LAK on r²SCAN geometries predicts that Ge (Fd-3m) doped with 0.781 at.% substitutional O (3.4×10²⁰ cm⁻³) (periodic array of neutral dopants, at the undoped r2SCAN lattice, site symmetry mm2, no spin-orbit coupling, conduction band edge taken at L) (remark: not checked against measurements; another form is close in energy, and other methods may prefer it; its carriers are neither clearly free nor bound) has a dopant-induced VB edge shift (host-core reference) of -0.062 eV, a Bloch spectral weight of the VB edge of 83 %, an O character of the VBM of 0.7 %, a CBM shift upon doping, with host-core alignment of 0.022 eV, a band-unfolding weight of the CBM state of 89 % and an O contribution to the conduction band minimum of 0.3 %.
r2SCAN gives a Zn atom (with a share of the trapped electrons; neighbours O at 1.94, 1.97 and 2.07 Å; nearest metal Zn at 2.51 Å; 1.54 Å from the defect) at an O vacancy (charge 0; the missing O was bonded to 2 In and 2 Zn; nearest metals Zn at 1.5 Å, Zn at 1.6 Å, In at 2.3 Å, In at 2.6 Å and Zn at 2.9 Å) in a-In-Zn-O (cation ratio In:Zn = 1:2) (remark: a learned potential made the glass) a number of s electrons gained within the atom's sphere on introducing the defect of 0.06.
r²SCAN on HSE06 geometries gives the Au_Si–Cr_i center in diamond cubic Si (Fd-3m, #227) (charge 0, spin 3/2, about C3v symmetry, nucleus: Au with 4 Si at 2.32 to 2.50 Å and 1 Cr at 2.61 Å, part of the defect, 2.61 Å from the atom with the most spin) (remark: may be spin-contaminated; sensitive to the k-mesh) a spin-up minus spin-down electron count in the atom's Voronoi cell of -0.183 electrons.
r²SCAN+rVV10 predicts that the reaction Ta-O + CH3OH → Ta-OCH3 + H-O of one molecule with one Ta-O bond in amorphous Ta2O5 (at one 2.11 Å bond picked as typical, with the attacked Ta bonded to 6 O, and the leaving O to 3 Ta at angles of 104° and 127° to the bond, at the transition state) (remark: a learned potential made the glass; other bonds change too; the attacked bond doesn't fully break) has an imag. freq. (rest of host fixed) of 999 cm⁻¹, a distance of the departing oxygen atom from the attacked tantalum atom of 2.17 Å, a Ta(attacked)–O(molecule) distance of 2.26 Å, an O(molecule)–H(transferred) distance of 1.21 Å and a distance between the leaving-group oxygen and the transferring hydrogen of 1.26 Å.
r2SCAN predicts that the metal atom (of those within 4 Å) whose 1s level changes most at an O vacancy (charge +2) in amorphous In-Ga oxide (In:Ga = 1:2) (remark: such values missed their lab check; a learned potential made the glass; some sites include a lasting rearrangement of the glass) has an average absolute value of e²qQ/h (C_Q) for ⁷¹Ga at 21 such sites occupied by gallium of 28.5 MHz, a ⁷¹Ga QCC magnitude (C_Q), min. of 21 sites where the metal is Ga of 10.9 MHz, a largest absolute ⁷¹Ga NQCC (C_Q) across 21 sites where that atom is Ga of 64.5 MHz, a site-to-site variation (1σ) in the magnitude of the ⁷¹Ga nuclear quadrupole coupling constant C_Q among 21 gallium sites of 15.8 MHz, a mean absolute ⁷¹Ga quadrupolar coupling constant C_Q for the 3 GaO_3 sites of 62.5 MHz and a mean absolute ⁷¹Ga quadrupolar coupling constant C_Q for the 16 GaO_4 sites of 23.7 MHz.
r²SCAN ΔSCF on r²SCAN+rVV10 geometries gives an N atom (bonded to 2 C, and to Hf of the surface) of intact adsorbed pyridine on fluorinated monoclinic HfO2(001) with 7.6 × 10¹⁴ bridging F atoms/cm² (at a coverage of 0.95/nm²) (remark: its lab check passed, but had no case like this; one of several forms of this termination; the surface is metastable, as it has a lower form) a N 1s BE (vs. E_vac of the adsorbate-free surface, one-point calibration to experiment) of 405.57 eV.
optB88-vdW//rev-vdW-DF2 gives W((CH3)3CN)2(N(CH3)2)2 adsorbed on Si-terminated tetragonal WSi2(112) (remark: the same calculation in rev-vdW-DF2 missed its lab check on binding energies) an adsorption Gibbs free energy ΔG_ads(T, p) at T = 200 °C and p = 10 Pa, harmonic approximation of -1.30 eV, an adsorption Gibbs free energy ΔG_ads(T, p) at T = 300 °C and p = 10 Pa, harmonic approximation of -0.91 eV and an adsorption Gibbs free energy ΔG_ads(T, p) at T = 400 °C and p = 10 Pa, harmonic approximation of -0.52 eV.
LAK on r²SCAN geometries gives an O atom (bonded to 2 Ga and 2 Zn; 2.61 Å from the defect) at an O vacancy holding two H (charge +2; as one H on metal and a hydroxyl; the missing O was bonded to 2 Ga and 2 Zn; nearest metals Zn at 1.5 Å, Ga at 1.9 Å, Zn at 2.2 Å, Ga at 2.3 Å and Ga at 3.3 Å) in amorphous oxide with a metal composition of In:Ga:Zn = 1:3:2 (remark: such values missed their lab check; a learned potential made the glass) an oxygen-17 quadrupolar coupling C_Q of 1.76 MHz.
a mean-field microkinetic model on rev-vdW-DF2 (worse than guessing on published processes) predicts that thermal ALD of ZrAl3 on Al-terminated D023-ZrAl3(110) from ZrBr4, then Al(N(CH3)2)3, then H2 (doses: 10 Pa for 2 s then 100 Pa for 10 s then 100 Pa for 10 s, with 5 s purges) (remark: this model missed its lab check; saturation is unsure, as dense layers rebuild the surface; no growth of ZrAl3, with solid ZrN favoured; that may be false, as this functional puts deposition too far uphill) has a net number of Al atoms deposited per unit area per cycle at 100 °C of -0.0094 atoms/nm² and a net number of Zr atoms deposited per unit area per cycle at 100 °C of 0.0064 atoms/nm².
r²SCAN+rVV10 predicts that a single Ga adatom on bare β-Mo2N(001) (remark: this method missed its lab check on barriers; the slab's magnetism may be an artefact) has a lowest hopping diffusion barrier of 0.889 eV.
PBEsol gives thorium substituted into the Σ9 (221)[1-10] symmetric tilt grain boundary of fcc iridium (uniaxial tensile strain along the GB normal at 0 K with fixed transverse dimensions, one thorium atom per 0.45 nm² of GB, bicrystal of 76 sites, 5.4 Å wide at its narrowest, 13 Å between GBs) (remark: not checked against measurements; the boundary with Th gave way in part first, so it may depend much on the loading steps) a change in ideal tensile strength relative to the clean grain boundary of -33.8 %.
r²SCAN on HSE06 geometries gives the C_B–C_B center in h-BN (P6_3/mmc, #194) (at the measured lattice, charge +1, spin 1/2, about C2v symmetry, nucleus: B with 3 N at 1.43 to 1.47 Å, 2.51 Å from the atom with the most spin, mean of 2 alike) a ¹¹B nuclear quadrupole coupling eQV_zz/h of 3.53 MHz and a spin-up minus spin-down electron count in the atom's Voronoi cell of 0.020 electrons.
LAK on r²SCAN geometries predicts that a Zn atom (neighbours O at 1.91, 1.99 and 2.06 Å; H at 1.63 Å; nearest metal Zn at 2.71 Å; 1.63 Å from the defect) at an O vacancy holding one H (charge -1; as H on metal; the missing O was bonded to 3 In and 1 Zn; nearest metals Zn at 2.1 Å, In at 2.3 Å, In at 2.5 Å, In at 2.5 Å and In at 2.8 Å) in amorphous InGaZnO4 of low density (5.53 g/cm³) (remark: such values missed their lab check; a learned potential made the glass; it may ionize in a larger cell; metals trap two of the electrons, and in HSE06 such forms are almost never as stable as charge +1) has a C_Q(⁶⁷Zn) of -21.9 MHz and a quadrupolar asymmetry of 0.84.
rev-vdW-DF2 predicts that the surface step chd* → cyclo[CH2CHCHCHCHCH]* + H* on the Ru(0001) surface carrying 11.8 preadsorbed F per nm² (1.02 nm² cell, chd: 1,3-cyclohexadiene) (remark: the barrier may be too low, as DFT didn't follow the whole path) has a length of the breaking C-H bond in the transition state of 1.54 Å, an imaginary frequency of the transition state (magnitude, rigid slab) of 795 cm⁻¹, a net QTAIM charge on the adsorbate in the transition state of 0.69 e and an E_ZPE(TS) − E_ZPE(IS) of -0.15 eV.
r²SCAN+rVV10//rev-vdW-DF2 predicts that the reaction MoO2Br2* → MoOBr2* + O* on Mo(321) precovered with 6.3 Br per nm² (1.11 nm² cell) (remark: the same calculation in rev-vdW-DF2 missed its lab check on clean surfaces' barriers; the layer rearranges into a higher form than its reference, and a lower one may exist) has a forward activation barrier from the adsorbed reactant of 0.58 eV, an apparent activation barrier, referenced to the gas-phase reactant of -3.57 eV and a ΔE_TS relative to the clean surface (gas-phase reference for both) of 3.40 eV.
PBEsol on HSE06 geometries gives the Ca_Ga–Li_i center in beta-Ga2O3 (charge +1, spin 1/2, on the Ga site with 6 O at a mean 2.00 Å, about C1 symmetry, nucleus: Ga with 6 O at 1.94 to 2.07 Å, 2.07 Å from the atom with the most spin) a C_Q(⁶⁹Ga) of 11.4 MHz and a spin-up minus spin-down electron count in the atom's Voronoi cell of -0.004 electrons.
LC-ωPBE-D3(BJ)/SMD//B3LYP-D4 predicts that Si-H bond breaking by aqueous NH2O⁻ etchant on silicon (Si(SiH3)F2-H cluster model) (3 extra explicit H2O, [etchant] = 1 M, associative pathway) (remark: this method missed its lab check; the change with temperature is unreliable) has a base-10 logarithm of the per-bond Eyring rate in s⁻¹ at 80 °C and an etchant concentration of 1 mol L⁻¹ of 4.0.
harmonic transition-state theory on optB88-vdW//rev-vdW-DF2 gives the reaction AlCpI* → Al(Cp)* + I* on Al/Ir-terminated IrAl(110) (remark: the same calculation in rev-vdW-DF2 missed its lab check on barriers; an adsorbate's ring lies on the surface, and has nearly left its metal; the saddle has no imaginary mode on a rigid slab; close to its periodic image, so may depend on the cell's size) a log₁₀ of the forward rate constant k_f (s⁻¹) at 200 °C of 4.9, a log₁₀ of the forward rate constant k_f (s⁻¹) at 300 °C of 6.2 and a log₁₀ of the forward rate constant k_f (s⁻¹) at 400 °C of 7.1.
RPBE//rev-vdW-DF2 predicts that CH3C(CH2)NH2(a) → CH2C(CH2)NH2(a) + H(a) on the Al-terminated (100) face of NiAl (remark: a much lower path may exist) has a forward activation barrier from the adsorbed reactant of 1.28 eV and an apparent activation barrier, referenced to the gas-phase reactant of -0.30 eV.
r2SCAN predicts that migration of the F interstitial in cubic TiRu (Pm-3m, #221) (highest saddle point along the three-dimensional migration path, F adjacent to 2 Ti and 3 Ru) has a shortest F-Ti interatomic distance of 1.87 Å, a shortest F-Ru interatomic distance of 2.25 Å, a distance between the F atom and the closest Ti site of the perfect lattice of 1.54 Å and a site-to-site distance d for the F jump of 2.17 Å.
r²SCAN+rVV10 gives the band of the N-H stretch of hydrogen-bonded NH bonded to two Si (one mode per cell) at the reacting site after the step O-H* + HfCl4 → O-HfCl3* + HCl on β-Si3N4(0001) with 6.0 OH and 6.0 NH per nm² (1.5 nm² cell) (remark: the product may have lower forms) an average length of the stretching bonds of 1.015 Å, a Cartesian IFC between the bonded atoms in the bond direction of 40.4 eV/Å² and a H···O hydrogen bond distance of 2.04 Å.
PBEsol on HSE06 geometries predicts that Cu_Ge in Ge-I (at the measured lattice, charge 0, spin 1/2, about Cs symmetry, nucleus: Ge with 4 Ge at 2.45 to 2.47 Å, 6.12 Å from the atom with the most spin, mean of 4 alike) (remark: probably depends on the cell's size; sensitive to the k-mesh; the isotropic part lacks core polarization) has an a_iso(⁷³Ge) of -1.97 MHz and a uniaxial part (A∥ − A_iso)/2 of the Ge-73 hyperfine tensor of -0.88 MHz.
HSE06 on r²SCAN geometries gives an O atom (neighbours Ga at 1.91 Å (which has 4 O), Zn at 2.03 Å (4 O), Zn at 2.10 Å (4 O), Zn at 2.11 Å (4 O); 4.36 Å from the defect) at an O vacancy holding one H (charge 0; as H on metal; the missing O was bonded to 1 In and 2 Zn; nearest metals Zn at 1.6 Å, In at 2.1 Å, In at 2.5 Å, Ga at 3.0 Å and Zn at 3.0 Å) in amorphous oxide with a metal composition of In:Ga:Zn = 1:1:4 (remark: a learned potential made the glass; this form is never the stable one in HSE06) a local s spin magnetization inside the PAW sphere of 0.005 electrons and a p component of the local spin magnetization in the PAW sphere of 0.036 electrons.
PBEsol on HSE06 geometries gives the Si_Hf–Sr_Hf center in ordered Hf0.5Zr0.5O2 (Pc, #7) (polar orthorhombic phase, Hf and Zr in alternate (001) planes, charge -1, spin 1/2, about C1 symmetry, nucleus: Zr with 7 O at 2.05 to 2.27 Å, 2.27 Å from the atom with the most spin) (remark: this charge is never the stable one; the isotropic part lacks core polarization) a ⁹¹Zr anisotropic hyperfine coupling constant b (A∥ = a + 2b) of 0.28 MHz.
r2SCAN gives Ni substituting for Ga at the P core of the Lomer edge dislocation in cubic GaP (F-43m, #216) (Burgers vector 1/2⟨110⟩, line along ⟨110⟩, glide plane (001), core structure: 5/7 ring, one defect per 15.4 Å of line) (remark: the crystal between the cell's cores is strongly sheared) a nearest-neighbor distance of Ni at the dislocation core, charge state -1 of 2.24 Å, a Löwdin charge on Ni at the dislocation core in charge state -1 of 0.81 e, a Hirshfeld moment on the Ni atom at the dislocation core (q = -1) of 1.22 μB, a distance of the lowest-energy site from the dislocation core centre, charge state -1 of 2.8 Å and an excess Voronoi volume, in the undecorated dislocation core, of the lowest-energy site for defect charge -1 of 7.6 %.
optB88-vdW//rev-vdW-DF2 gives the reaction CpH* → (Cp)* + H* on Ni-terminated δ-Ni2Si(100) (axes b < a < c) precovered with 15.3 Si per nm² (1.05 nm² cell) (remark: the same calculation in rev-vdW-DF2 missed its lab check on clean surfaces' barriers) a forward activation barrier from the adsorbed reactant of 1.26 eV, an apparent activation barrier, referenced to the gas-phase reactant of -0.08 eV and a ΔE_TS relative to the clean surface (gas-phase reference for both) of 0.82 eV.
ωB97M-V/C-PCM//B3LYP-D4 gives the splitting of Si(OH)3-OGe(OH)3 (model cluster for the oxide of SiGe) at its Si–O bond with H2PO4⁻ as the etchant in aqueous medium (3 extra explicit H2O, [etchant] = 1 M, associative pathway) (remark: this method missed its lab check; the change with temperature is unreliable) a base-10 logarithm of the per-bond Eyring rate in s⁻¹ at 80 °C and an etchant concentration of 1 mol L⁻¹ of 3.1 and a base-10 logarithm of the per-bond Eyring rate in s⁻¹ at 160 °C and an etchant concentration of 1 mol L⁻¹ of 3.4.
HSE06 gives the Al_Zr–Ga_Zr center in monoclinic ZrO2 (charge -1, spin 1/2, about C1 symmetry, nucleus: O with 1 Al at 1.94 Å and 1 Zr at 2.23 Å, with the most spin) (remark: this charge is never the stable one) an isotropic ¹⁷O hyperfine constant A_iso of -47.0 MHz, an A_dip(¹⁷O) (A∥ = A_iso + 2A_dip) of -123 MHz, a ¹⁷O quadrupolar coupling constant C_Q of -13.9 MHz, a η_EFG of 0.45, a spin-up minus spin-down electron count in the atom's Voronoi cell of 0.812 electrons and an integrated s spin density inside the atomic PAW sphere of 0.012 electrons.
HSE06 predicts that a Si atom (bonded to 3 O at 1.56 to 1.57 Å; 2.1 Å from the defect's centre; 4.4 Å into the amorphous SiO2 from the interface) at an O vacancy (charge +2; 2.6 Å into the amorphous SiO2 from the interface) in a stack of 4H-SiC(1-100) with an overlayer of SiO2 (remark: one small model of the interface) has a Si IAO charge (ground state) of 1.90 e.
r2SCAN predicts that an O atom (bonded to 1 Ga and 2 Zn; to 1 Ga and 3 Zn without the defect; 3.24 Å from the defect) at interstitial H (charge -1; as a hydroxyl; nearest metals Ga at 2.5 Å, Zn at 2.6 Å, Zn at 2.7 Å, Zn at 2.8 Å and Ga at 2.8 Å) in amorphous Ga-Zn oxide (Ga:Zn = 1:2) (remark: not checked against measurements; a learned potential made the glass; metals trap two of the electrons, and in HSE06 such forms are almost never as stable as charge +1; without the cell's charged background, about 0.2 eV higher per unit of positive charge; with the core hole its sign may differ) has an O 1s BE shift (initial state only) vs. mean O BE of the defect-free film of -0.62 eV and an O 1s binding energy shift in the initial-state approximation, relative to the same atom without the defect of -0.62 eV.
ωB97M-V/C-PCM//B3LYP-D4 gives Si–O bond cleavage in Si(OH)2F-OSi(OH)3 (a cluster model of SiO2) by F⁻ in aqueous solution (no added explicit waters, c(etchant) = 1 mol dm⁻³, via an associative pathway) (remark: this method missed its lab check; with so few waters the separated reactants lie too high, so the etchant seems too reactive) a Gibbs free energy of the reactant complex relative to the separated reactants at 25 °C of -69.1 kJ/mol, a G_rel of the 1st TS (forming Si–F bond, 25 °C, zero at separated reactants) of -57.2 kJ/mol, a Gibbs energy of the addition intermediate at 25 °C measured from the isolated reactants of -77.2 kJ/mol, a ΔG(TS2, Si–O cleavage + H transfer) vs. separated reactants at 25 °C of -9.8 kJ/mol and a ΔG of the product complex vs. separated reactants (25 °C) of -44.0 kJ/mol.
r²SCAN on r²SCAN+rVV10 geometries gives a surface O atom (bonded to Mo of the adsorbate; 3.6 Å above the adsorbate-free surface's top heavy atom) beside reacted MoF6 (split into F5MoO (with O from the slab, on La) and F (on La)) on bare (0001)-oriented slab of hexagonal La2O3 (at a coverage of 0.83/nm²) (remark: other products may be lower; a little less sure, as it converged slowly) a Bader charge of O with the core hole (hole charge included) of -0.46 e.